Computed values

r²SCAN predicts that ordered WSe0.5STe0.5 (Cm, monoclinic) has a calculated minimum vertical band gap of 0.722 eV.